According to DFT (LDA), ScNbH₂ in Pmmm, No. 47 has an average DOS within approximately ±0.2 eV of the Fermi level of 0.486 states/eV per atom.
At the DFT (LDA) level, MnFe₃ in C2/m, No. 12 (at 2 GPa) shows an average DOS within approximately ±0.2 eV of the Fermi level of 1.610 states/eV per atom, a mean magnitude of the group velocity on the Fermi surface of 2.965 10⁵ m/s and a maximum local spin moment of 0.000 μB.
At the DFT-r2SCAN level, NiAl₇ in C2/m, No. 12 (-2.25% biaxial strain in the (001) plane, other dimensions held) (remark: doubtful: the k-mesh, or the interpolation on it, may be too coarse) shows an average DOS within approximately ±0.2 eV of the Fermi level of 0.369 states/eV per atom.
At the DFT-PBEsol level, HfZr in P-6m2, No. 187 (+2% biaxial strain in the (0001) plane) shows an average DOS within approximately ±0.2 eV of the Fermi level of 0.886 states/eV per atom, a mean magnitude of the group velocity on the Fermi surface of 3.141 10⁵ m/s, an energy difference ΔE with respect to the unstrained lattice of 9.527 meV per atom and a mean in-plane stress σ∥ (positive = tensile) of 3.423 GPa.
At the revPBE level, BiSe in P63/mmc (on the lattice of InSe) (remark: doubtful) shows an average DOS within approximately ±0.2 eV of the Fermi level of 0.524 states/eV per atom and a mean magnitude of the group velocity on the Fermi surface of 7.058 10⁵ m/s.
According to r²SCAN+rVV10, LiHgB₂C₂ in P-3m1, No. 164 has an average DOS within approximately ±0.2 eV of the Fermi level of 0.226 states/eV per atom.
At the vdW-DF level, calcium disilicide in Fm-3m, No. 225 shows an average DOS within approximately ±0.2 eV of the Fermi level of 0.490 states/eV per atom and an energy relative to the R-3m phase of 810.8 meV per atom.
At the DFT-PBE level, A15 Nb₃Ga in Pm-3n, No. 223 (-1.5% uniaxial strain along [001]) shows an average DOS within approximately ±0.2 eV of the Fermi level of 1.501 states/eV per atom, an energy difference ΔE with respect to the unstrained lattice of 1.842 meV per atom and a longitudinal stress in uniaxial tension (+) or compression (−) of -2.564 GPa.
According to DFT-PBE, AlGaSe₃ in C2/m, No. 12 (remark: doubtful) has an average DOS within approximately ±0.2 eV of the Fermi level of 0.123 states/eV per atom.
At the DFT-PBE level, Mn5NiSnGe in Amm2 (-1% uniaxial strain along [001]) shows an average DOS within approximately ±0.2 eV of the Fermi level of 0.827 states/eV per atom, a spin polarization ratio near the Fermi energy of 8.61 %, a maximum local spin moment of 2.017 μB, an energy difference ΔE with respect to the unstrained lattice of 0.906 meV per atom and a longitudinal stress in uniaxial tension (+) or compression (−) of -2.197 GPa.
At the SCAN level, Li₂PdIn in F-43m, No. 216 (on the lattice of Li2PdAl) shows an average DOS within approximately ±0.2 eV of the Fermi level of 0.312 states/eV per atom and a mean magnitude of the group velocity on the Fermi surface of 10.12 10⁵ m/s.
At the DFT-PBEsol level, CaPd₅ in P6/mmm, No. 191 (on the lattice of CaCu5) shows an average DOS within approximately ±0.2 eV of the Fermi level of 0.661 states/eV per atom.